First-principles data

D03-ordered Fe3Al, magnesium atom occupying an aluminum lattice site (Mg_Al), 1 in every 8 substituted
functional: PBEsol+DMFT
largest long-lived d-shell local moment in the paramagnetic state: 2.196 μ_B
max. instantaneous d moment: 2.528 μ_B